| Formula | Space group | Method | Remark | net magnetic moment μ [μB per atom] |
|---|---|---|---|---|
| Sc4PtGa3 | Im-3m | r²SCAN | - | 0.0 |
| Li2NiO2F | C2/m | r²SCAN+U | - | 0.0 |
| NbMo2C2 | R-3m | r²SCAN | - | 0.0 |
| Ba1 Li9 Zn3 | C2/m, no. 12 | r²SCAN | the magnetic order is undecided | 0.1 |
| Ruddlesden–Popper Ba3Zr2O7 | - | r²SCAN+rVV10 | - | 0.0 |
| Bi2 Ge3 S6 | R3m, no. 160 | r²SCAN+rVV10 | - | 0.0 |
| Be1 Ta1 | Cmcm, no. 63 | r²SCAN | - | 0.0 |
| Zr3TiN4 | R-3m | r²SCAN | - | 0.0 |
| O4 Tl2 W1 | P-3m1, no. 164 | r²SCAN+rVV10 | - | 0.0 |
| Ni1 Sn1 Zn1 | F-43m, no. 216 | r²SCAN+rVV10 | - | 0.0 |
| Ag4 Au3 | Immm, no. 71 | r²SCAN | - | 0.0 |
| alpha-Na2UO4 | - | r²SCAN | - | 0.0 |
| La2 Ni2 Zn1 | Immm, no. 71 | r²SCAN | - | 0.0 |
| Se1 Si1 | Cmc2_1, no. 36 | r²SCANh | - | 0.0 |
| P1 Pt5 Zn1 | P4/mmm, no. 123 | r²SCAN | - | 0.0 |
| Co1 La2 O4 | P4_2/ncm, no. 138 | r²SCAN | - | 0.0 |